When NbMoB (Cmcm, no. 63) is calculated with PBEsol, the modulus of rigidity (G) is 160 GPa and the tensile modulus is 403 GPa. When Y2IrO6 (P2_1/c, no. 14) is calculated with r2SCAN, the calculated band gap Eg is 0.66 eV. When the neutral Cu vacancy (VCu) in Cu2In2SeS3 (C2, no. 5) (Cu-rich chemical potentials) is calculated with r2SCAN, the energy of formation is 0.54 eV. When an isolated Pd impurity in TaNbW (Fmm2, no. 42) is calculated with r2SCAN, the solution energy of Pd is -0.27 eV, the ΔH_sol(Pd) at saturation is 0.72 eV and the relaxation volume of the Pd solute is -3.2 Å^3.